BaC4N4S4Sr (space group C2); PBE0 (remark: doubtful: it includes the strain energy of another functional's geometry); alloy formation enthalpy from the C2/c parent compounds BaC2N2S2 and SrC2N2S2 1.455 meV per atom